Q: What does MS2 give for Hf4Si4P2ICl [I4mm] (remark: doubtful: it includes the strain energy of another functional's geometry)?
A: The mixing energy relative to Hf2Si2PI and Hf2Si2PCl in the P4mm structure is 23.08 meV atom⁻¹.